Crystal; Symmetry; Method; Crystal elongation from the Wulff construction; Wulff shape flatness; Wulff area fraction of the main facet family [%]; ⟨γ⟩_Wulff [J/m^2]; Formation energy of a 5 nm nanoparticle [eV per atom]; Sphericity of the equilibrium crystal shape
Hf4CN; I41md; DFT (r2SCAN); 1.01; 1; 53; 2.32; -0.750; 0.94